Formula & Symmetry & Functional & Average QTAIM charge of Ba [e] & Average QTAIM charge of Pt [e] & Average QTAIM charge of Zn [e] \\
\hline
Ba2Pt3Zn6 & P-62m & r2SCAN & 1.28 & -1.23 & 0.19 \\